{"compound": "Hg8Zn3MoTe12", "space_group": "No. 1", "method": "r²SCAN+rVV10", "bulk modulus K [GPa]": 42}
{"compound": "MgZr2Ir2", "space_group": "No. 139", "method": "r²SCAN", "bulk modulus K [GPa]": 141}
{"compound": "Cu8Hg3WSi4Te8Se8", "space_group": "No. 5", "method": "r²SCAN+rVV10", "bulk modulus K [GPa]": 63}
{"compound": "Nb4AlC3", "space_group": "P63/mmc", "method": "r²SCAN+rVV10", "bulk modulus K [GPa]": 230}